Simulation summary

Calculations on rhombohedral InGaAsTe [R3m] with DFT (r2SCAN) yield a D$_{calc}$ of 6.71 g/cm3, an energy relative to the most stable decomposition products of 246 meV atom⁻¹, an energy of cohesion of 2.82 eV per atom and a density of states at the Fermi level of 0.20 per eV per atom.